DFT results

At the PET-OMAD-S (machine-learned potential) level, CuGeSiP3 (Cm) (remark: without LO-TO splitting) shows a top zone-centre optical mode of 488 cm⁻¹. At the DFT-PBEsol level, the scandium manganese palladium germanide Sc3Mn2PdGe3 (Amm2) (remark: not the ground state; without LO-TO splitting) shows a top zone-centre optical mode of 286 cm⁻¹. At the SevenNet-0 (machine-learned potential) level, La3Pd2Ag intermetallic (R-3c) (remark: without LO-TO splitting) shows a top zone-centre optical mode of 128 cm⁻¹. At the PET-OMat-S (machine-learned potential) level, Ta2WB2 (P4/mbm) (remark: without LO-TO splitting) shows a top zone-centre optical mode of 585 cm⁻¹. According to DFT-PBEsol, Ir4PtAl5 intermetallic (P4/mmm) (remark: without LO-TO splitting) has a top zone-centre optical mode of 441 cm⁻¹. According to MACE-MPA-0 (machine-learned potential), HfZrN2O (I4mm) (remark: without LO-TO splitting) has a top zone-centre optical mode of 656 cm⁻¹. At the DFT-PBEsol level, the palladium silver gallium fluoride PdAg2GaF6 (P-1) (remark: without LO-TO splitting) shows a top zone-centre optical mode of 529 cm⁻¹. According to DFT-PBEsol, VPd2Au2 intermetallic (I4/mmm) (remark: without LO-TO splitting) has a top zone-centre optical mode of 264 cm⁻¹. At the DFT-PBEsol level, MgRhZn intermetallic (I4/mmm) (remark: without LO-TO splitting) shows a top zone-centre optical mode of 253 cm⁻¹. According to MEAM (force field), MnFe3 (I4/mmm) (remark: without LO-TO splitting) has a top zone-centre optical mode of 223 cm⁻¹. According to PET-OMAD-S+D3(BJ) (machine-learned potential), AuHgS (C2/m) (remark: doubtful: it relaxed to a cell whose proportions differ from the given one's by over 8%; without LO-TO splitting) has a top zone-centre optical mode of 355 cm⁻¹. According to rVV10, the silver technetium iodide Ag2TcI6 (R-3) (remark: without LO-TO splitting) has a top zone-centre optical mode of 165 cm⁻¹. At the DFT-r2SCAN level, CoAg2Cu3 intermetallic (P-3m1) (remark: without LO-TO splitting) shows a top zone-centre optical mode of 254 cm⁻¹. According to DFT-PBEsol, the vanadium nickel germanide VNiGe (P2_1/m) (remark: without LO-TO splitting) has a top zone-centre optical mode of 323 cm⁻¹. According to PET-OMAD-S+D3(BJ) (machine-learned potential), CsLiPbSe2 (C2/m) (remark: without LO-TO splitting) has a top zone-centre optical mode of 365 cm⁻¹. At the MACE-MPA-0 (machine-learned potential) level, Pd7In3 (C2/m) (remark: without LO-TO splitting) shows a top zone-centre optical mode of 181 cm⁻¹. At the EAM (force field) level, Pt4AgCu5 intermetallic (P4/mmm) (remark: without LO-TO splitting) shows a top zone-centre optical mode of 236 cm⁻¹. According to DFT-PBEsol, Mg2Sc2Ag3 (R-3m) (remark: without LO-TO splitting) has a top zone-centre optical mode of 273 cm⁻¹. At the SevenNet-l3i5 (machine-learned potential) level, Ti3Cu4Al2 intermetallic (P-3m1) (remark: without LO-TO splitting) shows a top zone-centre optical mode of 306 cm⁻¹. At the DFT-PBEsol level, the potassium cadmium bismuth chloride KCdBiCl6 (P312) (remark: without LO-TO splitting) shows a top zone-centre optical mode of 246 cm⁻¹. According to DFT-PBEsol, Ga2GeS (I-42d) (remark: without LO-TO splitting) has a top zone-centre optical mode of 295 cm⁻¹. At the DFT-PBEsol level, the gold gallium sulfide AuGaS2 (Cc) (remark: without LO-TO splitting) shows a top zone-centre optical mode of 393 cm⁻¹. At the DFT-PBEsol level, Rb2NaZrOF5 (I4mm) (remark: without LO-TO splitting) shows a top zone-centre optical mode of 763 cm⁻¹. At the DFT-PBEsol level, PtPdNi2 intermetallic (R-3m) (remark: without LO-TO splitting) shows a top zone-centre optical mode of 288 cm⁻¹. At the PET-OMat-S (machine-learned potential) level, ScAuZnIn intermetallic (F-43m) (remark: without LO-TO splitting) shows a top zone-centre optical mode of 178 cm⁻¹. According to rVV10, the tantalum tin selenide TaSnSe4 (C2/m) (remark: without LO-TO splitting) has a top zone-centre optical mode of 200 cm⁻¹. At the DFT-PBEsol level, Zr4CN3 (P-3m1) (remark: without LO-TO splitting) shows a top zone-centre optical mode of 676 cm⁻¹. According to DFT-PBEsol, Mg3TiNi4 intermetallic (P4/mmm) (remark: without LO-TO splitting) has a top zone-centre optical mode of 312 cm⁻¹. According to BEEF-vdW, RhPoBr (C2/m) (remark: without LO-TO splitting) has a top zone-centre optical mode of 200 cm⁻¹. According to DFT-PBEsol, the beryllium cadmium selenide BeCdSe2 (Pna2_1) (remark: without LO-TO splitting) has a top zone-centre optical mode of 508 cm⁻¹. At the DFT-PBEsol level, Ba2In2Bi2P (C2/m) (remark: without LO-TO splitting) shows a top zone-centre optical mode of 291 cm⁻¹. At the DFT-PBEsol level, the palladium tin antimonide Pd2Sn4Sb (R-3m) (remark: without LO-TO splitting) shows a top zone-centre optical mode of 154 cm⁻¹.